Q: What does GGA-PBE give for Ba2AlTaSe6 (P4/mmm) (external pressure of 2 GPa)?
A: The unit-cell parameter a is 5.059 angstrom, the lattice parameter c is 10.16 angstrom, the volumetric mass density is 6.110 g/cc, the avg. NN distance rNN is 2.712 angstrom, the shortest Ba–X distance (X in the first shell) is 3.443 angstrom and the distance from Ba to its farthest first-shell neighbor is 3.731 angstrom.

Q: What does MEAM (force field) give for Co2Pd (Immm) ((001) in-plane biaxial strain of +3%)?
A: The atomic volume is 12.9 Å3/atom.

Measurements on unstrained BAs (zincblende, F-43m) find a band gap of 1.82 eV.
Task: estimate the GFN1-xTB (tight binding) result for wurtzite BAs ((0001) in-plane biaxial strain of -2%).
Answer: calculated band-gap energy 1.67 eV

Task: estimate the SevenNet-0 (machine-learned potential) result for ordered Al0.5Ga0.5N (P3m1).
Answer: atomic volume 11.2 Å3/atom

Q: What does WC give for ordered Hg0.5Zn0.5Al3 (P4/mmm) ((110)-plane biaxial strain: +2.4%, cell clamped out of plane)?
A: The DOS within ~0.2 eV of EF is 0.380 states/eV per atom.

Task: estimate the PET-OMAD-S (machine-learned potential) result for In2AuP3 (P3m1).
Answer: incompressibility 74 GPa

Q: What does GGA-PBE give for Mn3OF5 (P-1) ((001) in-plane biaxial strain of +4.5%) (remark: not the ground state)?
A: The net magnetization is 1.56 μB/atom.

Q: What does PBE+D3(BJ) give for HfPtS4 (P2/m)?
A: The atomic volume is 19.7 Å3/atom.

Q: What does GGA-PBEsol give for W3Nb3PtAg (Pmmm)?
A: The formation energy per atom is 0.09 eV/atom.

Q: What does GGA-PBEsol give for InAlNSb (R3m)?
A: The DOS within ~0.2 eV of EF is 0.252 states/eV per atom, the ⟨vF⟩ is 4.604 10⁵ m/s, the orientationally averaged unscreened plasma frequency is 3.139 eV, the unscreened plasma energy in the basal plane is 3.503 eV, the Drude plasma energy ħω_p along the c axis is 2.239 eV and the direction-averaged resistivity scaling figure of merit (ρ0λ) is 32.59 10⁻¹⁶ Ω m².

Q: What does GGA-PBE give for Ba2CuWO6 (I4/mmm)?
A: The DOS within ~0.4 eV of EF is 0.222 states/eV per atom, the spin polarisation of the electronic states near the Fermi level is -63.04 % and the largest local spin magnetic moment μ_spin is 0.598 Bohr magnetons.

Task: estimate the MACE-MPA-0 (machine-learned potential) result for stannite Cu2HgSiTe4 (+0.75% [110] uniaxial strain).
Answer: E_strained − E_unstrained 0.252 meV atom⁻¹ and uniaxial normal stress (compression negative) 0.376 GPa

Task: estimate the MACE-MPA-0 (machine-learned potential) result for Cu2ZnTiS4 (Pmn21) (remark: without LO-TO splitting).
Answer: highest optical phonon frequency at Γ 389 cm⁻¹

Task: estimate the GGA-PBE result for GeSi5 (Imm2).
Answer: formation energy per atom 0.01 eV/atom

Task: estimate the r²SCAN result for ordered Zr0.5Ti0.5N (R-3m) (in the ZrMoN2 lattice).
Answer: avg. NN distance rNN 2.210 angstrom and average Ti-site bond length (6 nearest neighbors) 2.191 angstrom

Task: estimate the GGA-PBEsol result for ordered Sc0.6Ga0.4N (C2/m) ((001) in-plane biaxial strain of -1.5%).
Answer: atomic volume 10.4 Å3/atom